DFT results

r2SCAN+U shifted to the HSE06 gap gives gaudefroyite (Ca₄Mn₃O₃(BO₃)₃(CO₃)) a refractive index at 589 nm (across c) of 1.86 and a refractive index at 589 nm (along c) of 1.90. Experiment gives it a refractive index of 1.81 (gaudefroyite, at 589 nm, in the basal plane) and a refractive index of 2.02 (gaudefroyite, at 589 nm, along c). r2SCAN shifted to the HSE06 gap gives Ba₂Cu₂PtO₆ in R3̄m, rhombohedral a refractive index at 589 nm (across c) of 3.06 and a refractive index at 589 nm (along c) of 2.43. r2SCAN shifted to the HSE06 gap gives Sr2CaMoO6 in Pmmn a refractive index at 589 nm (along a) of 2.17, a refractive index at 589 nm (along b) of 2.16 and a refractive index at 589 nm (along c) of 2.14. r2SCAN shifted to the HSE06 gap predicts that AgCuCdCl₄ in Imma, orthorhombic has a refractive index at 589 nm (along a) of 1.96, a refractive index at 589 nm (along b) of 2.02 and a refractive index at 589 nm (along c) of 1.97. r2SCAN+U shifted to the HSE06 gap gives YBiFe₆(BO₃)₈ in P2, monoclinic a refractive index at 589 nm (at 49° from c) of 1.98, a refractive index at 589 nm (along b) of 2.08 and a refractive index at 589 nm (at 26° from a) of 2.08. r2SCAN shifted to the HSE06 gap predicts that Nb₁₂WO₃₃ in C2, monoclinic has a refractive index at 589 nm (along b) of 2.24, a refractive index at 589 nm (at 19° from a) of 2.25 and a refractive index at 589 nm (at 52° from c) of 2.30. r2SCAN shifted to the HSE06 gap predicts that KCoC4O4 in C2/c has a refractive index at 589 nm (at 12° from c) of 1.79, a refractive index at 589 nm (at 48° from a) of 1.80 and a refractive index at 589 nm (along b) of 1.89. r2SCAN shifted to the HSE06 gap predicts that Ag₂SiAs₂ in I4̄2d, tetragonal has a refractive index at 589 nm (across c) of 4.67 and a refractive index at 589 nm (along c) of 4.57.